GGA-PBEsol gives Mn5Co2Ni5 (C2/m) (remark: doubtful) a density of states within about 0.4 eV of the Fermi energy of 1.139 states/eV per atom, a spin polarization around the Fermi energy of 12.61 % and a maximum site-projected spin moment of 2.768 Bohr magnetons.
r2SCAN meta-GGA predicts that Gd6Cu2ZnAg3 (I4mm) has a density of states within about 0.4 eV of the Fermi energy of 0.854 states/eV per atom, a spin polarization around the Fermi energy of 21.63 %, a polycrystalline shear modulus in the Voigt-Reuss-Hill approximation of 22.61 GPa, an E_Hill of 60.98 GPa, a C11 of 103.8 GPa and a C12 of 39.06 GPa.
r2SCAN meta-GGA gives Sc4SiS4 (Cc) a density of states within about 0.4 eV of the Fermi energy of 0.503 states/eV per atom.
DFT-LDA gives MnGa2Al6 (P-62m) (P-62m configuration, 0% heteroatomic pairs) a density of states within about 0.4 eV of the Fermi energy of 0.404 states/eV per atom.
HSE06 hybrid DFT predicts that Zr2WTi2C5 (R-3m) (R-3m configuration, 0% heteroatomic pairs) has a density of states within about 0.4 eV of the Fermi energy of 0.174 states/eV per atom.
r2SCAN meta-GGA gives Fe4Pt6CoNi (P4/mmm) a density of states within about 0.4 eV of the Fermi energy of 0.733 states/eV per atom, a spin polarization around the Fermi energy of -59.03 % and a maximum site-projected spin moment of 3.279 Bohr magnetons.
GGA-PBEsol predicts that MnIrZn4 (C2/m) has a density of states within about 0.4 eV of the Fermi energy of 0.355 states/eV per atom, a polycrystalline shear modulus in the Voigt-Reuss-Hill approximation of 77.82 GPa, an E_Hill of 199.6 GPa, a maximum site-projected spin moment of 3.504 Bohr magnetons, an isotropic Poisson ratio (VRH) of 0.282 and a polycrystalline longitudinal elastic wave velocity v_l of 4.934 km s⁻¹.
r2SCAN meta-GGA predicts that CaLaGdCu6 (P-6m2) has a density of states within about 0.4 eV of the Fermi energy of 0.581 states/eV per atom, a spin polarization around the Fermi energy of 4.25 % and a maximum site-projected spin moment of 7.234 Bohr magnetons.
r2SCAN meta-GGA predicts that BeCu2PbSe4 (Aem2) has a density of states within about 0.4 eV of the Fermi energy of 0.352 states/eV per atom and an E − E(I-42m ordering) of 11.84 meV atom⁻¹.
mBEEF predicts that NbWTi4Si2C8 (Pm) has a density of states within about 0.4 eV of the Fermi energy of 0.297 states/eV per atom.
r2SCAN meta-GGA predicts that Mo5Ge3 (I4/mcm) (4 GPa) has a density of states within about 0.4 eV of the Fermi energy of 0.621 states/eV per atom.
AM05 gives Cu3ZnAl2 (Immm) a density of states within about 0.4 eV of the Fermi energy of 0.180 states/eV per atom.
HSE12 predicts that Si-II has a density of states within about 0.4 eV of the Fermi energy of 0.276 states/eV per atom and an E − E(P6/mmm) of -25.20 meV atom⁻¹.
r²SCAN+D3(BJ) predicts that Cu2SnTe3 (P21/m) (lattice fixed to that of Cu2TiTe3) has a density of states within about 0.4 eV of the Fermi energy of 0.460 states/eV per atom.
DFT-LDA gives CuMoSe4 (P1) (P1 configuration, 67% heteroatomic pairs) (remark: doubtful: a label or description may not fit the structure that was computed) a density of states within about 0.4 eV of the Fermi energy of 0.558 states/eV per atom.
DFT-LDA gives CuCoSnSe4 (Imma) (lattice fixed to that of CuCoSnS4) a density of states within about 0.4 eV of the Fermi energy of 0.299 states/eV per atom.
DFT-LDA gives Cu2ZnSnS4 (Aem2) a density of states within about 0.4 eV of the Fermi energy of 0.263 states/eV per atom and an E − E(I-42m ordering) of 78.14 meV atom⁻¹.
r²SCAN+D3(BJ)-ATM gives Ti2TaMoC3 (P-1) (P-1 configuration, 80% heteroatomic pairs) a density of states within about 0.4 eV of the Fermi energy of 0.416 states/eV per atom.
rev-vdW-DF2 gives Ca3Cu2O4Cl2 (I4/mmm) (-1% equibiaxial strain in (100)) a density of states within about 0.4 eV of the Fermi energy of 0.144 states/eV per atom.
r2SCAN meta-GGA predicts that Ir4Pt6Ni2CuAu3 (P1) has a density of states within about 0.4 eV of the Fermi energy of 1.079 states/eV per atom.
r2SCAN meta-GGA predicts that Co4Pd5PtNi2 (P1) (P1 configuration, 40% heteroatomic pairs) has a density of states within about 0.4 eV of the Fermi energy of 0.860 states/eV per atom, a spin polarization around the Fermi energy of -64.91 % and a maximum site-projected spin moment of 2.173 Bohr magnetons.
HSE06 hybrid DFT predicts that BaAg2 (Cmmm) has a density of states within about 0.4 eV of the Fermi energy of 0.387 states/eV per atom, a polycrystalline shear modulus in the Voigt-Reuss-Hill approximation of 14.20 GPa, an E_Hill of 36.88 GPa, a highest Γ-point phonon frequency of the simulation cell of 121.8 1/cm, an isotropic Poisson ratio (VRH) of 0.299 and a polycrystalline longitudinal elastic wave velocity v_l of 2.794 km s⁻¹.
r2SCAN meta-GGA predicts that BaSrCu3O5 (Pm) has a density of states within about 0.4 eV of the Fermi energy of 0.256 states/eV per atom.
r2SCAN meta-GGA predicts that Cr3WTi2C6 (C2/m) has a density of states within about 0.4 eV of the Fermi energy of 0.389 states/eV per atom, a spin polarization around the Fermi energy of 39.23 % and a maximum site-projected spin moment of 2.299 Bohr magnetons.
GGA-PBEsol predicts that Fe8GaP4 (I4/m) has a density of states within about 0.4 eV of the Fermi energy of 0.993 states/eV per atom, a spin polarization around the Fermi energy of -11.91 % and a maximum site-projected spin moment of 1.891 Bohr magnetons.
optB88-vdW predicts that Co2Pt3Pd2 (C2/m) (spin polarisation off) has a density of states within about 0.4 eV of the Fermi energy of 1.946 states/eV per atom.
r2SCAN meta-GGA gives Ir2Ni (Cmcm) a density of states within about 0.4 eV of the Fermi energy of 1.145 states/eV per atom.
r2SCAN meta-GGA predicts that PbCa2CuSi2O8 (P-3m1) (lattice fixed to that of BaCa2CuSi2O8) has a density of states within about 0.4 eV of the Fermi energy of 0.183 states/eV per atom, a spin polarization around the Fermi energy of -100 % and a maximum site-projected spin moment of 0.732 Bohr magnetons.
r²SCAN+D3(BJ) gives NbPt3S8 (P-3m1) (+3.6% biaxial strain in the (0001) plane, other dimensions held) a density of states within about 0.4 eV of the Fermi energy of 0.211 states/eV per atom, a total energy per atom referenced to zero strain of 35.11 meV atom⁻¹ and an avg. in-plane stress (+ = tension) of 7.747 GPa.
HSE06 hybrid DFT gives Ti3VSi2N2 (P-3m1) a density of states within about 0.4 eV of the Fermi energy of 0.349 states/eV per atom.
WC gives Bi6Se5 (C2/m) a density of states within about 0.4 eV of the Fermi energy of 0.441 states/eV per atom.
SG4 predicts that V3Cr4 (R-3) (under uniaxial strain of +0.5% in the [0001] direction) has a density of states within about 0.4 eV of the Fermi energy of 0.896 states/eV per atom.